DFT results

Formula  Space group  Case  Method  Remark  Result  measured
CuInC2O6  R-3, rhombohedral  -  PBEsol  -  density 4.801 g/cm³; mean distance to the nearest neighbour 1.473 Å; lattice constant a 4.783 Å; lattice constant c 15.62 Å; mean distance from the In site to its 6 nearest neighbours 2.180 Å  -
SnTiSi2O8  Pmmm, orthorhombic  -  PBE  -  density 4.896 g/cm³; mean distance to the nearest neighbour 1.863 Å; lattice constant a 2.900 Å; lattice constant b 6.364 Å; lattice constant c 6.446 Å; mean distance from the Ti site to its 6 nearest neighbours 1.941 Å  -
HfVNbN3  Imm2  -  PBEsol  -  density 9.828 g/cm³; mean distance to the nearest neighbour 2.116 Å; lattice constant a 3.058 Å; lattice constant b 4.315 Å; lattice constant c 9.332 Å; mean distance from the V site to its 6 nearest neighbours 2.164 Å  -
ordered AlSe0.5S0.5  Pmn2_1, orthorhombic  -  PBE  -  density 2.685 g/cm³; mean distance to the nearest neighbour 2.355 Å; lattice constant a 3.750 Å; lattice constant b 5.813 Å; lattice constant c 9.362 Å; mean distance from the Al site to its 4 nearest neighbours 2.441 Å  -
La2PtAgGe2  P-6m2  -  PBEsol  -  density 8.995 g/cm³; mean distance to the nearest neighbour 2.781 Å; lattice constant a 4.477 Å; lattice constant c 7.722 Å; mean distance from the Ag site to its 3 nearest neighbours 2.585 Å  -
Al2TeSe  P3m1  -  r2SCAN+D3(BJ)  -  density 3.873 g/cm³; mean distance to the nearest neighbour 2.544 Å; lattice constant a 3.912 Å; mean distance from the Al site to its 4 nearest neighbours 2.561 Å  -
hcp Co  -  -  PBEsol  -  density 9.476 g/cm³; mean distance to the nearest neighbour 2.435 Å; lattice constant a 2.453 Å; lattice constant c 3.962 Å; mean distance from the Co site to its 12 nearest neighbours 2.444 Å  density = 8.8 g/cm³ (hexagonal, 293 K), a = 2.51, c = 4.07 Å (hcp)
Fe7CoPtNi5  P4mm  -  PBEsol  -  density 9.918 g/cm³; mean distance to the nearest neighbour 2.479 Å; lattice constant a 2.534 Å; lattice constant c 24.48 Å; mean distance from the Pt site to its 12 nearest neighbours 2.618 Å  -
ordered KTa0.5Nb0.5O3  P4/mmm, tetragonal  -  PBEsol  -  density 5.864 g/cm³; mean distance to the nearest neighbour 2.157 Å; lattice constant a 3.988 Å; lattice constant c 7.977 Å; shortest distance from Nb to another atom 1.992 Å  -
Ba2TiSnO6  P4/mmm, tetragonal  -  PBEsol  -  density 6.659 g/cm³; mean distance to the nearest neighbour 2.166 Å; lattice constant a 4.068 Å; lattice constant c 8.098 Å; mean distance from the Ba site to its 12 nearest neighbours 2.872 Å  -
Ba2Hf2SiCl5  Immm, orthorhombic  -  PBEsol  -  density 5.486 g/cm³; mean distance to the nearest neighbour 2.698 Å; lattice constant a 3.942 Å; lattice constant b 7.790 Å; lattice constant c 16.50 Å; mean distance from the Ba site to its 7 nearest neighbours 3.082 Å  -
TaV2WO8  Cmm2, orthorhombic  -  PBEsol  not the ground state  density 7.794 g/cm³; mean distance to the nearest neighbour 1.937 Å; lattice constant a 6.602 Å; lattice constant b 6.680 Å; lattice constant c 5.745 Å; mean distance from the V site to its 6 nearest neighbours 1.969 Å  -
K2WCl6  Fm-3m  +0.5% biaxial strain in the (001) plane  r2SCAN  -  density 3.364 g/cm³; mean distance to the nearest neighbour 2.610 Å; shortest distance from Cl to its first shell of neighbours 2.366 Å; longest distance from Cl to its first shell of neighbours 2.371 Å; strain normal to the (001) plane -0.590 %  -
Ca2ZrHfO6  P4/mmm  -  PBE  -  density 5.295 g/cm³; mean distance to the nearest neighbour 2.226 Å; lattice constant a 5.826 Å; lattice constant c 4.119 Å; mean distance from the Ca site to its 12 nearest neighbours 2.913 Å  -
InGaAs2  P3m1  -  PBEsol  -  density 5.451 g/cm³; mean distance to the nearest neighbour 2.517 Å; lattice constant a 4.143 Å; lattice constant c 13.71 Å; mean distance from the As site to its 4 nearest neighbours 2.550 Å  -
Rb3BrI2  P4/mmm  -  PBEsol  -  density 4.204 g/cm³; mean distance to the nearest neighbour 3.675 Å; lattice constant a 4.266 Å; lattice constant c 12.81 Å; mean distance from the Rb site to its first shell of neighbours 3.879 Å  -
ordered MgTe0.75Se0.25  P-43m, cubic  -  PBE  -  density 3.579 g/cm³; mean distance to the nearest neighbour 2.701 Å; lattice constant a 6.377 Å; mean distance from the Mg site to its 4 nearest neighbours 2.763 Å  -
InAlSe3  R-3, rhombohedral  -  PBEsol  -  density 5.525 g/cm³; mean distance to the nearest neighbour 2.565 Å; lattice constant a 6.624 Å; lattice constant c 17.97 Å; mean distance from the Se site to its 4 nearest neighbours 2.661 Å  -
ZnSe  P4/nmm  -  r2SCAN+rVV10  -  density 5.359 g/cm³; mean distance to the nearest neighbour 2.507 Å; lattice constant a 4.075 Å; lattice constant c 5.388 Å; mean distance from the Zn site to its 8 nearest neighbours 2.694 Å  ZnSe (F-43m): density = 5.26 g/cm³ (300 K)
Na2H2OS  Pm, monoclinic  -  PBE  -  density 1.757 g/cm³; mean distance to the nearest neighbour 1.547 Å; lattice constant a 3.840 Å; lattice constant b 4.075 Å; lattice constant c 5.873 Å; β of the conventional cell 98.95 °  -
Sc4C2Ge  R3m, rhombohedral  -  rev-vdW-DF2  -  density 3.541 g/cm³; mean distance to the nearest neighbour 2.304 Å; lattice constant a 3.654 Å; lattice constant c 33.64 Å; mean distance from the Sc site to its first shell of neighbours 2.289 Å  -
GeSiO3  R-3, rhombohedral  -  rev-vdW-DF2  -  density 3.994 g/cm³; mean distance to the nearest neighbour 1.827 Å; lattice constant a 4.665 Å; lattice constant c 19.68 Å; mean distance from the Si site to its 6 nearest neighbours 1.786 Å  -
MoCo2  Fd-3m, cubic  +2.4% biaxial strain parallel to (001)  PBEsol  -  density 9.851 g/cm³; mean distance to the nearest neighbour 2.441 Å; shortest distance from Co to its first shell of neighbours 2.320 Å; longest distance from Co to its first shell of neighbours 2.369 Å; strain normal to the (001) plane -1.896 %  -
SrGeAs2  P3m1, trigonal  -  PBE+D3(BJ)  -  density 4.132 g/cm³; mean distance to the nearest neighbour 2.543 Å; lattice constant a 4.239 Å; lattice constant c 8.007 Å; mean distance from the Sr site to its 3 nearest neighbours 2.884 Å  -